Relaxed structures from a DFT study of Ga on Al's site near the interface of Al2O3 on GaN(0001)

They can include metastable forms and reference structures, such as a clean host or a free molecule. Learned potentials proposed many of the starting structures, and made any amorphous part.

A periodic cell (Al51Ga76H4N75O79, charge -1, net moment 1 μB), relaxed in HSE06:
285
Lattice="11.4785 0 0 -0.4415 11.47 0 -0.3313 -0.3754 23.6772" pbc="T T T"
N 7.853 5.508 0.035
N 0.792 10.092 0.031
N 8.729 2.465 0.149
N 2.52 4.01 0.075
N 10.95 4.791 0.125
N 6.958 8.562 0.148
N 6.537 0.177 0.228
N 0.331 1.692 0.19
N 4.744 6.27 0.162
N 3.902 9.369 0.183
N 1.68 7.066 0.251
N 10.043 7.834 0.287
N 9.155 10.889 0.281
Ga 5.157 1.49 0.668
Ga 2.155 2.197 0.701
Ga 7.34 3.758 0.687
Ga 4.307 4.473 0.746
Ga 2.542 10.633 0.742
Ga 10.48 3.015 0.778
Ga 1.222 5.249 0.805
Ga 9.569 6.008 0.804
Ga 6.549 6.759 0.772
Ga 3.477 7.578 0.818
Ga 0.34 8.362 0.834
Ga 5.663 9.834 0.828
Ga 10.966 11.342 0.8
Ga 8.295 0.722 0.861
Ga 8.682 9.084 0.886
N 5.182 1.45 2.657
N 2.109 2.207 2.669
N 10.499 2.978 2.724
N 7.389 3.738 2.677
N 4.303 4.496 2.707
N 1.224 5.269 2.743
N 6.526 6.794 2.73
N 2.538 10.628 2.704
N 10.951 11.379 2.739
N 8.285 0.695 2.781
N 9.607 6.021 2.751
N 3.434 7.568 2.753
N 0.35 8.336 2.767
N 8.72 9.095 2.806
N 5.645 9.861 2.761
Ga 3.43 0.942 3.342
Ga 5.634 3.221 3.336
Ga 6.502 0.191 3.371
Ga 0.352 1.702 3.362
Ga 8.722 2.491 3.373
Ga 2.546 3.981 3.361
Ga 10.938 4.755 3.39
Ga 7.836 5.507 3.365
Ga 4.759 6.277 3.359
Ga 1.67 7.05 3.395
Ga 10.056 7.807 3.393
Ga 6.952 8.574 3.408
Ga 3.865 9.362 3.374
Ga 0.794 10.118 3.403
Ga 9.178 10.887 3.403
N 6.515 0.184 5.319
N 3.422 0.938 5.302
N 0.345 1.695 5.319
N 8.736 2.473 5.328
N 5.64 3.227 5.295
N 2.538 3.986 5.319
N 10.94 4.752 5.342
N 7.846 5.52 5.316
N 4.756 6.292 5.312
N 1.662 7.045 5.342
N 10.06 7.81 5.342
N 6.964 8.59 5.349
N 3.864 9.358 5.324
N 0.782 10.108 5.346
N 9.182 10.883 5.349
Ga 4.311 4.502 5.929
Ga 11.389 -0.081 5.995
Ga 8.286 0.684 5.964
Ga 5.183 1.45 5.951
Ga 2.102 2.203 5.975
Ga 10.506 2.965 5.98
Ga 7.403 3.74 5.954
Ga 1.223 5.262 5.989
Ga 9.608 6.026 5.969
Ga 6.527 6.798 5.953
Ga 3.429 7.569 5.954
Ga 0.342 8.323 5.989
Ga 8.743 9.094 5.977
Ga 5.631 9.872 5.962
Ga 2.542 10.632 5.975
N 8.289 0.672 7.919
N 5.172 1.453 7.9
N 2.094 2.202 7.938
N 10.515 2.954 7.942
N 7.409 3.743 7.905
N 4.31 4.514 7.875
N 9.605 6.023 7.921
N 6.537 6.817 7.899
N 3.423 7.576 7.905
N 0.344 8.315 7.944
N 8.762 9.093 7.929
N 5.629 9.885 7.91
N 2.53 10.631 7.926
N -0.077 -0.093 7.952
N 1.214 5.262 7.962
Ga 8.734 2.456 8.539
Ga 5.631 3.237 8.507
Ga 2.567 3.98 8.544
Ga 4.765 6.302 8.49
Ga 6.975 8.619 8.516
Ga 3.861 9.366 8.54
Ga 6.508 0.206 8.557
Ga 3.42 0.934 8.584
Ga 0.347 1.673 8.629
Ga 10.903 4.75 8.579
Ga 7.84 5.531 8.558
Ga 1.674 7.057 8.576
Ga 10.063 7.79 8.585
Ga 0.788 10.086 8.613
Ga 9.191 10.883 8.578
N 5.629 3.258 10.436
N 4.78 6.323 10.416
N 6.484 0.253 10.508
N 3.397 0.928 10.542
N 8.739 2.46 10.479
N 2.599 3.978 10.509
N 7.811 5.536 10.524
N 10.068 7.755 10.543
N 6.987 8.671 10.451
N 3.851 9.378 10.483
N 9.216 10.889 10.529
N 0.343 1.637 10.631
N 10.873 4.746 10.558
N 1.697 7.03 10.565
N 0.801 10.02 10.582
Ga 1.221 5.217 11.004
Ga 10.473 2.932 11.141
Ga 7.39 3.722 11.05
Ga 4.374 4.56 11.072
Ga 6.511 6.875 11.067
Ga 3.488 7.589 11.084
Ga 8.773 9.112 11.088
Ga 5.629 9.927 11.06
Ga 8.279 0.677 11.167
Ga 5.143 1.525 11.169
Ga 2.119 2.216 11.2
Ga 2.537 10.615 11.206
Ga 9.532 6.022 11.271
Ga 0.338 8.237 11.252
Ga -0.511 11.273 11.294
H 8.315 0.648 12.708
O 1.096 5.028 12.84
O 6.584 7.394 12.834
O 4.79 1.942 12.948
O 7.314 3.372 12.877
O 4.766 4.78 12.924
O 3.885 7.513 12.888
O 9.077 8.966 12.922
O 5.331 9.999 12.879
O 1.84 2.457 13.045
O 10.395 3.003 13.087
O 9.027 6.14 13.139
O -0.246 10.708 13.096
O 2.557 10.839 13.097
O 0.224 7.853 13.171
Al 5.602 3.31 13.744
Al 8.142 7.678 13.658
Al 0.514 3.584 13.786
Al 5.296 8.387 13.802
Al 8.725 2.905 13.883
Al 4.031 6.077 13.914
Al 0.834 6.375 13.938
Al 4.165 10.895 13.94
Al 10.573 9.204 14.062
Al 1.131 11.137 14.302
Al 2.849 2.398 14.521
O 8.657 1.336 14.755
O -0.294 5.239 14.83
O 2.429 6.2 14.758
Al 9.333 5.742 14.912
O 6.969 8.625 14.851
O 5.536 0.469 15.01
O 4.122 3.59 15.002
O 4.253 9.424 14.976
O 5.084 6.868 15.059
O 9.64 7.628 15.104
O 3.048 0.748 15.221
O 0.421 0.785 15.171
O 6.652 2.978 15.228
O 8.968 4.025 15.18
O 0.715 9.63 15.234
O 9.447 10.249 15.214
Al 10.149 0.503 15.363
O 1.358 3.143 15.357
Al 7.024 1.175 15.587
O 7.523 5.944 15.665
Al 7.968 9.64 15.934
Al 6.502 7.328 16.119
Al 7.462 4.223 16.291
Al 4.504 0.839 16.496
Al 2.422 6.483 16.507
O 7.26 11.094 16.547
Al 0.628 1.973 16.629
Al -0.168 5.064 16.63
Al 4.349 3.954 16.729
Al 4.069 9.157 16.662
O 10.335 1.437 16.836
O 2.586 8.211 16.839
O 0.751 6.483 16.904
Al 0.979 9.096 16.884
O 9.724 5.828 16.955
Al 9.615 7.61 17.015
O 7.969 8.278 17.077
O 6.153 1.432 17.202
O 3.819 2.361 17.281
O 5.329 8.058 17.348
O 5.922 4.516 17.371
O 3.237 5.21 17.41
O 10.773 8.892 17.427
O -0.024 3.549 17.5
O 3.979 10.753 17.458
O 8.51 3.82 17.773
Al 9.574 2.463 18.019
Al 7.156 0.364 18.07
O 1.516 1.397 18.114
O 1.557 9.854 18.462
O 8.507 1.183 18.743
Al 9.056 5.365 18.694
Al 3.273 2.323 18.959
O 9.697 7.225 18.994
Al 5.069 7.69 19.064
Al 10.275 9.301 19.105
Al 1.535 -0.025 19.199
Al 5.88 4.652 19.197
O 5.912 10.794 19.242
O 2.115 3.685 19.337
O 8.685 10.112 19.339
O -0.626 11.017 19.283
Al 0.299 3.482 19.385
O 10.711 4.973 19.425
Al 2.933 5.315 19.372
O 4.643 6.027 19.415
O 3.743 8.822 19.415
Al 4.094 10.66 19.357
O 10.568 2.199 19.496
O 1.68 6.646 19.458
O 3.391 0.606 19.593
Al 1.942 8.449 19.645
Al 9.872 0.498 19.665
O 4.764 3.309 19.659
O 7.521 5.23 19.687
Al -0.194 6.671 19.804
O 6.489 8.109 19.941
Al 7.12 9.693 19.866
O 0.116 8.503 20.065
O 1.579 -0.284 21.123
O 6.655 2.046 21.252
O 0.528 3.645 21.305
O 3.049 5.131 21.297
O 3.971 10.624 21.315
O 9.368 0.584 21.392
O 3.383 2.289 21.539
Al 5.207 2.955 21.543
O 5.804 4.779 21.516
O 10.786 6.327 21.546
O 2.036 8.654 21.463
O 8.96 3.931 21.556
Al 7.596 5.16 21.644
O 7.247 9.762 21.632
Al 3.158 0.458 21.671
O 8.017 6.939 21.721
O 4.823 7.648 21.739
O 10.036 9.252 21.734
Al 0.477 9.594 21.764
Ga 8.309 2.124 21.909
Al 2.224 3.65 21.867
Al 10.606 4.537 21.926
Al 6.625 8.081 21.892
Al 4.475 5.901 21.981
Al 3.658 9.009 22.009
Al 9.63 7.525 22.141
Al 8.777 10.46 22.143
H -0.03 1.295 22.848
H 6.244 -0.233 22.887
H 1.344 6.718 22.91
N 3.09 0.516 23.642
N 5.257 2.873 23.633

A periodic cell (Al103Ga151H8N150O158), relaxed in HSE06:
570
Lattice="11.037 11.47 0 -11.92 11.47 0 -0.3313 -0.3754 23.6772" pbc="T T T"
N -3.623 5.509 0.045
N 0.794 10.09 0.039
N -4.061 16.968 0.045
N 0.351 21.56 0.04
N 2.522 4.008 0.077
N -0.527 4.79 0.126
N -3.18 13.929 0.117
N 2.082 15.477 0.082
N -0.967 16.256 0.129
N 0.332 1.69 0.198
N 4.745 6.268 0.173
N -4.519 8.564 0.156
N 6.962 8.555 0.153
N -7.577 9.368 0.189
N 3.904 9.366 0.187
N -5.383 11.647 0.239
N 6.098 11.643 0.235
N -0.105 13.16 0.198
N 8.29 13.934 0.157
N 4.305 17.74 0.17
N 1.682 7.066 0.258
N -1.435 7.837 0.293
N -2.323 10.893 0.284
N 9.155 10.886 0.284
N 1.24 18.534 0.258
N -1.875 19.299 0.294
Ga -8.936 10.63 0.744
Ga 2.545 10.63 0.742
Ga -6.764 12.957 0.675
Ga 4.719 12.958 0.672
Ga -9.764 13.668 0.702
Ga 1.717 13.666 0.704
Ga -4.568 15.21 0.675
Ga 6.902 15.227 0.69
Ga 3.868 15.943 0.75
Ga -0.997 3.016 0.779
Ga 1.224 5.246 0.803
Ga -1.906 6.01 0.803
Ga -4.927 6.76 0.774
Ga 3.479 7.576 0.821
Ga 0.341 8.361 0.836
Ga -5.815 9.834 0.83
Ga 5.667 9.828 0.827
Ga -0.513 11.339 0.8
Ga -1.446 14.48 0.775
Ga -7.612 15.941 0.751
Ga 0.781 16.715 0.805
Ga -2.346 17.472 0.806
Ga -5.366 18.221 0.773
Ga 3.037 19.047 0.82
Ga -0.101 19.829 0.836
Ga -0.955 22.809 0.801
Ga -2.796 9.089 0.885
Ga 8.684 9.08 0.886
Ga -3.621 12.203 0.854
Ga 7.857 12.189 0.862
N 2.111 2.206 2.673
N -0.977 2.977 2.727
N 4.304 4.494 2.714
N 1.226 5.267 2.745
N -4.951 6.793 2.734
N 6.529 6.79 2.733
N -8.94 10.626 2.709
N 2.54 10.626 2.708
N -0.525 11.378 2.742
N 10.952 11.378 2.743
N -6.737 12.916 2.666
N 4.744 12.917 2.664
N 1.671 13.675 2.675
N -1.419 14.445 2.725
N -4.526 15.202 2.677
N 6.951 15.206 2.683
N 3.864 15.964 2.713
N 0.785 16.736 2.747
N -1.868 6.02 2.754
N 3.436 7.567 2.757
N 0.353 8.335 2.77
N -2.757 9.095 2.808
N 8.722 9.093 2.808
N -5.833 9.86 2.766
N 5.647 9.858 2.763
N -3.633 12.165 2.781
N 7.846 12.163 2.785
N -2.309 17.487 2.756
N 2.994 19.037 2.757
N -0.089 19.804 2.771
Ga -8.49 12.41 3.343
Ga 2.991 12.409 3.342
Ga -6.282 14.689 3.333
Ga 5.195 14.689 3.336
Ga 0.353 1.701 3.362
Ga 2.547 3.98 3.361
Ga -0.538 4.755 3.39
Ga -3.639 5.507 3.364
Ga 4.761 6.276 3.358
Ga 1.672 7.047 3.395
Ga -1.421 7.808 3.391
Ga -4.524 8.574 3.407
Ga 6.955 8.57 3.406
Ga -7.612 9.361 3.374
Ga 3.868 9.361 3.372
Ga 0.796 10.116 3.403
Ga -2.3 10.888 3.4
Ga 9.18 10.884 3.402
Ga -5.414 11.66 3.369
Ga 6.064 11.658 3.37
Ga -0.088 13.17 3.361
Ga -3.195 13.958 3.372
Ga 8.284 13.959 3.372
Ga 2.106 15.45 3.362
Ga -0.979 16.222 3.39
Ga -4.081 16.971 3.361
Ga 4.32 17.747 3.359
Ga 1.23 18.517 3.395
Ga -1.862 19.275 3.392
Ga 0.353 21.585 3.403
N 0.347 1.694 5.319
N 2.539 3.985 5.32
N -0.536 4.751 5.342
N -3.63 5.519 5.315
N 4.758 6.291 5.312
N 1.664 7.043 5.342
N -1.416 7.809 5.341
N -4.512 8.59 5.349
N 6.966 8.588 5.348
N -7.613 9.358 5.325
N 3.866 9.358 5.323
N 0.784 10.107 5.346
N -2.294 10.883 5.347
N 9.185 10.882 5.348
N -5.403 11.654 5.318
N 6.076 11.653 5.318
N -8.497 12.408 5.303
N 2.983 12.407 5.302
N -0.094 13.164 5.319
N -3.18 13.941 5.328
N 8.298 13.942 5.327
N -6.278 14.696 5.294
N 5.201 14.696 5.296
N 2.098 15.454 5.32
N -0.977 16.22 5.343
N -4.072 16.988 5.313
N 4.317 17.761 5.313
N 1.222 18.513 5.343
N -1.857 19.278 5.341
N 0.343 21.577 5.347
Ga 4.314 4.501 5.926
Ga -6.735 12.919 5.948
Ga 4.744 12.919 5.949
Ga 3.873 15.971 5.928
Ga -0.087 -0.083 5.993
Ga 2.104 2.202 5.975
Ga -0.97 2.964 5.979
Ga 1.225 5.261 5.988
Ga -1.868 6.026 5.967
Ga -4.949 6.797 5.952
Ga 6.53 6.796 5.95
Ga -8.047 7.568 5.953
Ga 3.432 7.568 5.952
Ga 0.345 8.322 5.987
Ga -2.733 9.093 5.975
Ga 8.745 9.092 5.975
Ga -5.845 9.871 5.959
Ga 5.634 9.87 5.958
Ga -8.934 10.63 5.975
Ga 2.545 10.63 5.974
Ga -0.529 11.387 5.993
Ga -3.632 12.153 5.963
Ga 7.847 12.153 5.962
Ga 1.663 13.672 5.974
Ga -1.411 14.433 5.979
Ga -4.515 15.209 5.952
Ga 6.964 15.21 5.952
Ga 0.783 16.731 5.988
Ga -2.31 17.494 5.966
Ga -0.097 19.792 5.988
N 2.096 2.202 7.935
N -0.959 2.953 7.939
N -4.065 3.741 7.901
N 4.312 4.513 7.87
N -1.871 6.022 7.917
N -4.938 6.815 7.895
N 6.541 6.815 7.894
N -8.052 7.574 7.902
N 3.426 7.575 7.901
N 0.347 8.314 7.941
N -2.714 9.092 7.924
N -5.847 9.883 7.906
N 5.632 9.882 7.904
N -8.946 10.63 7.923
N 2.533 10.63 7.923
N -11.994 11.376 7.949
N -0.515 11.376 7.949
N -3.627 12.141 7.915
N 7.852 12.141 7.914
N -6.746 12.922 7.895
N 4.733 12.922 7.895
N 1.655 13.671 7.935
N -1.401 14.422 7.94
N -4.507 15.211 7.901
N 3.871 15.982 7.871
N -2.313 17.492 7.916
N -0.094 19.784 7.941
N -3.155 20.562 7.924
N 1.217 5.261 7.959
N 0.776 16.731 7.96
Ga -2.741 2.455 8.537
Ga 2.571 3.98 8.542
Ga -6.71 6.3 8.489
Ga 4.769 6.301 8.488
Ga -4.501 8.618 8.514
Ga 6.978 8.618 8.513
Ga -7.615 9.365 8.539
Ga 3.864 9.365 8.537
Ga -3.183 13.925 8.537
Ga -6.286 14.706 8.503
Ga 5.193 14.706 8.503
Ga 2.129 15.449 8.543
Ga 0.349 1.671 8.627
Ga -0.574 4.749 8.578
Ga -3.636 5.529 8.556
Ga 1.677 7.057 8.574
Ga -1.413 7.789 8.583
Ga -10.688 10.084 8.612
Ga 0.791 10.084 8.612
Ga -2.284 10.881 8.577
Ga 9.194 10.881 8.576
Ga -5.409 11.674 8.554
Ga 6.071 11.674 8.552
Ga -8.497 12.403 8.582
Ga 2.981 12.403 8.583
Ga -0.092 13.14 8.629
Ga -1.015 16.219 8.578
Ga -4.077 16.999 8.556
Ga 1.235 18.526 8.574
Ga -1.854 19.259 8.583
N -6.695 6.32 10.412
N 4.784 6.322 10.411
N -4.489 8.67 10.445
N 6.991 8.67 10.445
N -6.289 14.728 10.428
N 5.191 14.727 10.428
N -2.737 2.46 10.473
N 2.601 3.979 10.503
N -3.664 5.535 10.518
N -1.407 7.755 10.537
N -7.625 9.377 10.479
N 3.854 9.379 10.477
N -2.26 10.888 10.524
N 9.22 10.888 10.523
N -5.434 11.721 10.502
N 6.049 11.721 10.498
N -8.521 12.398 10.537
N 2.957 12.399 10.538
N -3.179 13.929 10.473
N 2.159 15.448 10.504
N -4.106 17.006 10.518
N -1.849 19.225 10.537
N 0.345 1.639 10.624
N -0.602 4.747 10.552
N 1.7 7.03 10.559
N -10.674 10.02 10.577
N 0.804 10.019 10.577
N -0.095 13.108 10.627
N -1.044 16.216 10.552
N 1.258 18.5 10.558
Ga -4.087 3.721 11.049
Ga 1.224 5.218 11.004
Ga -4.528 15.192 11.047
Ga 0.782 16.688 11.003
Ga -1.004 2.932 11.141
Ga 4.378 4.559 11.07
Ga -4.965 6.873 11.066
Ga 6.514 6.875 11.068
Ga -7.987 7.588 11.082
Ga 3.493 7.59 11.081
Ga -2.704 9.111 11.089
Ga 8.776 9.112 11.088
Ga -5.847 9.924 11.059
Ga 5.633 9.926 11.058
Ga -1.445 14.401 11.141
Ga 3.936 16.027 11.07
Ga 2.123 2.217 11.199
Ga -8.938 10.615 11.206
Ga 2.54 10.615 11.206
Ga -3.638 12.146 11.165
Ga 7.842 12.146 11.165
Ga -6.774 12.996 11.165
Ga 4.709 12.992 11.161
Ga 1.682 13.687 11.205
Ga -1.944 6.023 11.27
Ga 0.34 8.237 11.251
Ga -11.986 11.273 11.293
Ga -0.508 11.271 11.294
Ga -2.386 17.493 11.269
Ga -0.101 19.708 11.25
H -3.598 12.112 12.705
H 7.883 12.113 12.705
O 1.093 5.032 12.836
O -4.888 7.391 12.83
O 6.592 7.399 12.83
O 0.654 16.504 12.834
O -7.59 7.506 12.883
O 3.892 7.517 12.881
O -2.398 8.963 12.918
O -6.147 9.994 12.875
O 5.334 10.005 12.873
O -7.13 13.418 12.937
O 4.366 13.396 12.936
O -4.605 14.844 12.87
O 6.875 14.842 12.872
O 4.32 16.241 12.919
O -7.154 16.252 12.918
O -2.835 20.439 12.918
O 1.839 2.46 13.037
O 1.398 13.936 13.046
O -1.083 3.008 13.079
O -2.442 6.138 13.132
O -0.242 10.707 13.092
O -8.918 10.839 13.092
O 2.559 10.838 13.092
O -1.527 14.478 13.078
O -2.885 17.611 13.13
O -0.682 22.185 13.091
O 0.228 7.852 13.16
O -0.21 19.327 13.162
Al -3.332 7.676 13.66
Al -6.317 14.781 13.742
Al 5.159 14.77 13.742
Al -3.77 19.151 13.659
Al 0.513 3.589 13.787
Al -6.178 8.382 13.802
Al 5.303 8.394 13.802
Al 0.066 15.064 13.787
Al -2.755 2.907 13.884
Al 4.038 6.083 13.91
Al 0.838 6.379 13.94
Al -7.312 10.888 13.94
Al 4.168 10.904 13.936
Al -3.199 14.375 13.883
Al 3.591 17.542 13.914
Al 0.397 17.85 13.938
Al -0.904 9.203 14.065
Al -1.342 20.682 14.064
Al -10.344 11.144 14.307
Al 1.133 11.13 14.308
Al -9.071 13.87 14.517
Al 2.39 13.869 14.536
O -3.261 12.803 14.748
O -0.287 5.239 14.832
O 2.436 6.202 14.75
O -4.508 8.623 14.847
O 6.976 8.628 14.848
O 8.216 12.805 14.751
O -0.732 16.707 14.823
O 1.99 17.669 14.757
Al -2.139 5.742 14.912
Al -2.584 17.212 14.909
O -7.223 9.418 14.973
O 4.261 9.431 14.972
O -6.386 11.941 15.003
O 5.094 11.944 15.012
O -7.794 15.056 14.999
O 3.677 15.051 14.999
O -6.39 6.864 15.054
O 5.089 6.874 15.055
O -1.837 7.627 15.102
O -2.276 19.097 15.099
O 0.423 0.786 15.18
O -2.508 4.027 15.178
O 0.708 9.617 15.233
O -2.033 10.247 15.208
O 9.453 10.255 15.214
O -8.873 12.219 15.216
O -0.02 12.248 15.177
O 2.604 12.214 15.219
O -5.26 14.448 15.218
O 6.213 14.449 15.223
O -2.948 15.495 15.176
O 0.274 21.101 15.231
O 1.363 3.144 15.348
Al -1.773 11.971 15.365
Al 9.709 11.982 15.37
O 0.904 14.614 15.361
Al -4.895 12.643 15.581
Al 6.586 12.645 15.588
O -3.948 5.948 15.664
O -4.394 17.415 15.659
Al -3.512 9.641 15.931
Al 7.974 9.642 15.934
Al -4.975 7.327 16.12
Al 6.507 7.33 16.118
Al -4.014 4.226 16.287
Al -4.457 15.693 16.286
Al 2.432 6.498 16.498
O -4.219 11.095 16.546
O 7.263 11.095 16.549
Al -7.418 12.311 16.493
Al 4.064 12.309 16.498
Al 1.982 17.952 16.508
Al 0.633 1.989 16.634
Al -0.153 5.088 16.635
Al 0.18 13.438 16.636
Al -0.606 16.527 16.625
Al -7.41 9.156 16.661
Al 4.079 9.164 16.659
Al -7.577 15.427 16.727
Al 3.908 15.422 16.726
O -1.145 1.471 16.831
O -8.894 8.211 16.84
O 2.599 8.22 16.838
O -1.59 12.905 16.839
O 0.75 6.532 16.872
Al 0.972 9.07 16.884
O 0.311 17.947 16.901
Al 0.539 20.569 16.884
O -1.746 5.833 16.963
Al -1.867 7.615 17.02
O -2.191 17.293 16.954
Al -2.301 19.075 17.015
O -3.512 8.282 17.078
O 7.974 8.278 17.075
O -5.769 12.904 17.194
O 5.714 12.904 17.204
O -6.152 8.055 17.349
O 5.333 8.059 17.349
O -8.101 13.834 17.288
O 3.376 13.83 17.281
O 3.225 5.214 17.408
O -0.718 8.903 17.436
O -6 15.985 17.369
O 5.481 15.987 17.367
O 2.796 16.678 17.412
O -1.145 20.359 17.428
O 0.021 3.579 17.506
O -7.502 10.753 17.456
O 3.982 10.755 17.463
O -0.467 15.018 17.507
O -2.97 3.825 17.774
O -3.414 15.29 17.768
Al -1.926 2.458 18.029
Al -2.352 13.931 18.02
Al -4.77 11.835 18.065
Al 6.71 11.827 18.072
O -10.409 12.873 18.123
O 1.071 12.867 18.124
O 1.547 9.846 18.468
O -9.923 9.853 18.469
Al -2.42 5.365 18.699
O -3.423 12.656 18.747
Al -2.861 16.828 18.694
O 8.062 12.643 18.751
O -1.785 7.227 19.003
Al -8.627 13.793 18.972
Al 2.829 13.789 18.958
O -2.223 18.685 18.994
Al -6.41 7.689 19.065
Al 5.068 7.683 19.063
Al -1.209 9.311 19.117
Al -1.641 20.771 19.105
O -5.574 10.804 19.246
O 5.913 10.785 19.246
Al -10.385 11.449 19.2
Al 1.089 11.442 19.204
Al -6.032 16.109 19.195
Al 5.439 16.12 19.19
O -0.634 11.027 19.31
O 1.675 15.151 19.347
O -1.067 22.488 19.288
Al 0.308 3.481 19.381
O 2.135 3.682 19.361
O -0.77 4.972 19.444
Al 2.927 5.326 19.375
O -6.834 6.025 19.421
O 4.645 6.015 19.413
O -7.737 8.819 19.423
O 3.743 8.817 19.426
O -2.798 10.126 19.371
O 8.69 10.106 19.354
Al -7.391 10.656 19.355
Al 4.094 10.656 19.361
Al -0.142 14.944 19.387
O -1.217 16.43 19.447
Al 2.491 16.784 19.375
O -0.915 2.204 19.494
O 1.668 6.649 19.454
O -1.362 13.669 19.503
O 1.234 18.111 19.462
O -8.53 12.074 19.599
O 2.949 12.074 19.6
Al 1.497 19.916 19.649
O -3.959 5.227 19.693
Al 1.938 8.451 19.651
Al -2.063 11.976 19.68
Al 9.432 11.967 19.672
O -7.116 14.748 19.676
O 4.327 14.776 19.663
O -4.387 16.67 19.706
Al -0.203 6.675 19.817
Al -0.639 18.134 19.811
O -4.994 8.117 19.948
O 6.49 8.096 19.944
Al -4.371 9.703 19.876
Al 7.12 9.681 19.867
O 0.108 8.508 20.083
O -0.329 19.969 20.073
O -10.343 11.186 21.133
O 1.139 11.186 21.135
O 0.531 3.639 21.31
O 3.045 5.141 21.303
O -7.508 10.624 21.323
O 3.973 10.622 21.323
O 6.213 13.508 21.267
O 0.089 15.098 21.315
O 2.607 16.601 21.305
O -2.605 12.106 21.413
O 8.927 12.053 21.402
O -5.19 13.575 21.355
O -9.445 8.65 21.469
O 2.035 8.651 21.47
Al 4.768 14.425 21.542
O -6.119 16.249 21.537
O 5.363 16.245 21.532
O -2.521 3.927 21.566
Al -3.884 5.161 21.644
O -0.697 6.332 21.559
O 7.249 9.748 21.637
O -4.242 9.771 21.644
O -8.521 13.756 21.551
O 2.95 13.757 21.552
Al -6.686 14.419 21.558
O -2.959 15.329 21.591
O -1.14 17.783 21.555
O -3.465 6.941 21.729
O 4.826 7.643 21.748
O -1.452 9.27 21.747
Al -8.762 11.927 21.675
Al 2.72 11.926 21.673
Al -4.322 16.598 21.652
O -3.902 18.386 21.73
O -1.883 20.714 21.75
O -6.655 7.646 21.75
Al 0.475 9.594 21.767
Al 0.034 21.061 21.767
Al 2.232 3.648 21.86
Al -0.871 4.537 21.92
Al -4.856 8.085 21.896
Al 6.629 8.065 21.891
Al -3.578 13.609 21.908
Ga 7.868 13.592 21.915
Al 1.786 15.116 21.869
Al -1.316 15.99 21.924
Al 4.475 5.898 21.989
Al -7.822 9.008 22.01
Al 3.66 9.005 22.008
Al 4.035 17.369 21.985
Al -1.853 7.536 22.145
Al -2.715 10.484 22.142
Al 8.776 10.453 22.143
Al -2.292 18.985 22.146
H -0.028 1.294 22.856
H 1.347 6.718 22.917
H -5.677 11.24 22.898
H 5.802 11.235 22.894
H -0.46 12.765 22.857
H 0.904 18.185 22.917
N 4.819 14.34 23.649
N -8.831 11.984 23.653
N 2.651 11.985 23.652
N -6.665 14.339 23.656
